Relaxed structures from a DFT study of S on Ge's site next to Sn on Ge's site in Ge (Fd-3m); at the measured lattice

They can include metastable forms, forms that only their symmetry keeps from distorting, and reference structures, such as a clean host or a free molecule. Many lattices were held, and may come from another functional. Learned potentials proposed many of the starting structures, and made any amorphous part.

A supercell with the defect (214 Ge, 1 S and 1 Sn atoms, charge +2), relaxed in r2SCAN:
216
Lattice="-16.9712 0.0001 0 -0.0001 16.9732 0 0 0 -16.9735" pbc="T T T"
Ge -16.263 0.717 -16.264
Ge -10.601 0.713 -16.265
Ge -4.967 0.72 -16.266
Ge -13.433 3.531 -16.266
Ge -7.777 3.538 -16.264
Ge -2.128 3.526 -16.262
Ge -16.264 6.334 -16.263
Ge -10.594 6.349 -16.266
Ge -4.957 6.358 -16.251
Ge -13.382 9.161 -16.261
Ge -7.788 9.187 -16.262
Ge -10.597 12.024 -16.264
Ge -4.981 12.023 -16.264
Ge -13.421 14.866 -16.261
Ge -7.784 14.854 -16.266
Ge -2.154 14.905 -16.261
Ge -2.184 9.132 -16.227
Sn -16.226 12.062 -16.234
Ge -12.018 2.121 -14.852
Ge -3.538 4.942 -14.851
Ge -6.373 7.776 -14.851
Ge -12.016 13.434 -14.857
Ge -14.853 16.271 -14.857
Ge -9.193 16.269 -14.852
Ge -6.374 2.128 -14.849
Ge -0.709 2.122 -14.848
Ge -14.84 4.939 -14.842
Ge -9.186 4.941 -14.849
Ge -11.99 7.75 -14.842
Ge -0.668 7.77 -14.846
Ge -14.774 10.486 -14.776
Ge -9.192 10.607 -14.848
Ge -3.546 10.648 -14.846
Ge -6.375 13.447 -14.843
Ge -0.83 13.513 -14.776
Ge -3.566 16.298 -14.842
Ge -13.435 0.706 -13.436
Ge -7.783 0.707 -13.434
Ge -2.126 0.713 -13.431
Ge -16.266 3.531 -13.433
Ge -10.607 3.531 -13.434
Ge -4.957 3.532 -13.43
Ge -13.43 6.356 -13.43
Ge -7.782 6.358 -13.43
Ge -2.139 6.366 -13.44
Ge -16.263 9.163 -13.383
Ge -10.601 9.189 -13.431
Ge -4.949 9.176 -13.44
Ge -13.422 12.026 -13.423
Ge -7.784 12.021 -13.433
Ge -2.153 12.024 -13.383
Ge -16.261 14.865 -13.423
Ge -10.609 14.852 -13.436
Ge -4.96 14.857 -13.43
Ge -14.848 2.121 -12.022
Ge -9.193 2.121 -12.021
Ge -3.539 2.124 -12.018
Ge -12.016 4.945 -12.018
Ge -6.366 4.948 -12.02
Ge -0.703 4.954 -12.027
Ge -14.84 7.751 -11.994
Ge -9.19 7.776 -12.018
Ge -3.536 7.778 -12.016
Ge -12.01 10.603 -12.012
Ge -6.36 10.612 -12.027
Ge -0.707 10.608 -12.004
Ge -14.853 13.433 -12.021
Ge -9.193 13.439 -12.021
Ge -3.565 13.447 -11.994
Ge -12.02 16.267 -12.024
Ge -6.37 16.271 -12.018
Ge -0.713 16.277 -12.012
Ge -16.264 0.714 -10.601
Ge -10.608 0.706 -10.608
Ge -4.954 0.708 -10.605
Ge -13.435 3.532 -10.606
Ge -7.782 3.533 -10.605
Ge -2.127 3.538 -10.609
Ge -16.266 6.35 -10.594
Ge -10.607 6.361 -10.605
Ge -4.956 6.359 -10.604
Ge -13.432 9.19 -10.601
Ge -7.776 9.188 -10.608
Ge -2.127 9.188 -10.599
Ge -16.263 12.024 -10.598
Ge -10.6 12.022 -10.601
Ge -4.965 12.021 -10.593
Ge -13.435 14.852 -10.611
Ge -7.783 14.852 -10.606
Ge -2.126 14.855 -10.601
Ge -12.018 2.122 -9.197
Ge -6.366 2.122 -9.194
Ge -0.708 2.128 -9.189
Ge -14.847 4.942 -9.188
Ge -9.192 4.949 -9.194
Ge -3.537 4.949 -9.194
Ge -12.017 7.778 -9.192
Ge -6.366 7.778 -9.194
Ge -0.708 7.774 -9.193
Ge -14.845 10.608 -9.194
Ge -9.186 10.608 -9.189
Ge -3.541 10.608 -9.193
Ge -12.016 13.44 -9.198
Ge -6.373 13.44 -9.188
Ge -0.708 13.442 -9.194
Ge -14.847 16.271 -9.198
Ge -9.192 16.27 -9.197
Ge -3.537 16.271 -9.192
Ge -13.433 0.709 -7.784
Ge -7.78 0.707 -7.78
Ge -2.126 0.703 -7.774
Ge -16.265 3.541 -7.774
Ge -10.607 3.534 -7.78
Ge -4.954 3.533 -7.78
Ge -13.432 6.36 -7.781
Ge -7.782 6.361 -7.78
Ge -2.124 6.36 -7.781
Ge -16.263 9.19 -7.787
Ge -10.611 9.189 -7.774
Ge -4.955 9.191 -7.781
Ge -13.431 12.023 -7.785
Ge -7.774 12.022 -7.774
Ge -2.126 12.024 -7.787
Ge -16.264 14.856 -7.785
Ge -10.605 14.854 -7.784
Ge -4.955 14.855 -7.78
Ge -14.845 2.131 -6.377
Ge -9.191 2.123 -6.369
Ge -3.536 2.122 -6.367
Ge -6.368 4.947 -6.369
Ge -12.018 4.951 -6.368
Ge -0.713 4.954 -6.363
Ge -14.85 7.779 -6.374
Ge -9.192 7.779 -6.367
Ge -3.545 7.77 -6.376
Ge -12.024 10.615 -6.362
Ge -6.361 10.603 -6.362
Ge -0.707 10.608 -6.383
Ge -9.184 13.442 -6.377
Ge -3.536 13.437 -6.374
Ge -14.837 13.45 -6.381
Ge -12.013 16.275 -6.375
Ge -6.364 16.27 -6.368
Ge -0.7 16.263 -6.362
Ge -16.264 0.723 -4.966
Ge -10.604 0.71 -4.953
Ge -4.953 0.708 -4.953
Ge -13.432 3.535 -4.955
Ge -7.781 3.534 -4.951
Ge -2.124 3.532 -4.952
Ge -16.251 6.362 -4.953
Ge -10.606 6.361 -4.953
Ge -4.956 6.359 -4.954
Ge -7.782 9.191 -4.952
Ge -2.126 9.19 -4.978
Ge -16.26 12.027 -4.984
Ge -10.591 12.023 -4.966
Ge -4.953 12.036 -4.953
Ge -13.427 14.86 -4.961
Ge -7.779 14.855 -4.955
Ge -13.442 9.178 -4.946
Ge -2.137 14.845 -4.946
Ge -0.748 7.76 -3.556
Ge -3.555 10.567 -3.556
Ge -11.987 13.451 -3.57
Ge -14.835 16.301 -3.57
Ge -12.015 2.127 -3.541
Ge -6.365 2.122 -3.539
Ge -0.707 2.124 -3.542
Ge -14.849 4.945 -3.538
Ge -9.193 4.95 -3.539
Ge -3.545 4.941 -3.546
Ge -12.014 7.781 -3.536
Ge -6.374 7.77 -3.546
Ge -9.191 10.609 -3.542
Ge -14.842 10.655 -3.548
Ge -6.37 13.437 -3.538
Ge -0.661 13.445 -3.548
Ge -9.187 16.273 -3.541
Ge -3.534 16.273 -3.536
Ge -16.224 9.136 -2.185
Ge -13.378 12.029 -2.155
Ge -2.179 12.062 -2.184
Ge -16.258 14.909 -2.156
Ge -13.43 0.716 -2.125
Ge -7.774 0.704 -2.123
Ge -2.124 0.714 -2.124
Ge -16.263 3.528 -2.125
Ge -10.61 3.541 -2.123
Ge -4.954 3.532 -2.122
Ge -2.125 6.336 -2.123
Ge -13.443 6.37 -2.135
Ge -7.783 6.361 -2.122
Ge -10.6 9.191 -2.124
Ge -4.979 9.19 -2.123
Ge -7.786 12.024 -2.125
Ge -4.945 14.845 -2.135
Ge -10.599 14.857 -2.125
S -0.793 10.523 -0.779
Ge -14.769 13.518 -0.836
Ge -14.845 2.124 -0.71
Ge -9.187 2.127 -0.711
Ge -3.541 2.122 -0.708
Ge -0.709 4.932 -0.708
Ge -12.027 4.956 -0.704
Ge -6.363 4.951 -0.713
Ge -14.845 7.772 -0.666
Ge -9.192 7.774 -0.708
Ge -3.558 7.758 -0.746
Ge -12.004 10.61 -0.707
Ge -6.383 10.606 -0.708
Ge -9.191 13.442 -0.71
Ge -3.544 13.442 -0.666
Ge -12.01 16.278 -0.715
Ge -6.359 16.26 -0.704
Ge -0.706 16.284 -0.707
